DFT results

FeCr₃Mo₂ (No. 166), neutral carbon interstitial defect, 24-atom cell, from the pure elements by PBEsol → defect formation enthalpy ΔH_f 0.76 eV
FeSeS (No. 14) by HSE06 → volume per atom 15.0 Å³/atom
ZnNaCsS₂, slab cut parallel to the (001) plane, about 8 Å thick (on the ordered crystal's own axes), with Se for the outermost S by HSE06 → theoretical minimum direct band gap 2.894 eV
Al₄CoTi (No. 38), neutral titanium vacancy, 36-atom cell by vdW-DF2 → density of states within about 0.4 eV of the Fermi energy 0.534 states/eV per atom
Cu2ZnSnS4 (I-4), Rh substituting for Sn, 1 in 4 by LDA (remark: doubtful: the moment doesn't fit the electron count, so bands are partly filled on this k-mesh) → net magnetic moment of the simulation cell (spin only) 0.894 μB, maximum local spin moment 0.395 μB
MoV₂Ge₆ (No. 21), neutral vanadium on the germanium site (next to 5 Ge, 3 Mo and 2 V), 36-atom cell, from the pure elements by r²SCAN → defect formation enthalpy ΔH_f 0.37 eV
AlGa₂As₃ (No. 22) by r²SCAN → volume per atom 18.6 Å³/atom
MgZn2O3 (P-3m1), (11-20) surface, 9.0 Å film by AM05 (remark: doubtful: it includes the strain energy of another functional's geometry) → surface energy 2.02 J m-2
TiVCrMn (F-43m), (110) surface, 4.1 Å film by r²SCAN → ⟨d_NN⟩ 2.324 angstrom, film thickness t from the outermost nuclear positions 2.451 angstrom, shortest interatomic contact 2.257 angstrom
TiZr₂O₆ (1 0 0) (No. 136), 7.1 Å film by HISS+SOC → theoretical minimum direct band gap 5.335 eV
Pd₂Si (dipalladium silicide) (No. 157), substitutional rhenium impurity at the silicon site (site 2 of 2), 1 in 9 by r²SCAN → lattice parameter a 6.655 angstrom, c-axis lattice parameter 3.353 angstrom, doped-site bond distance d_avg, averaged over the 9 nearest neighbours 2.657 angstrom, ΔV_atom/V_atom 1.226 %
ordered Ge₂.₅Si₁.₅C₃ (No. 1), neutral native germanium interstitial, 28-atom cell by r²SCAN → maximum host-atom displacement Δr_max 1.210 angstrom